As measured, NaAlO2 (Pna21) has a formation enthalpy of -2.96 eV/atom (298 K). According to r2SCAN, alpha-NaAlO2 has a formation energy per atom of -2.79 eV/atom.
According to r2SCAN+rVV10, orthorhombic MnCoSi has a formation energy per atom of -0.48 eV/atom.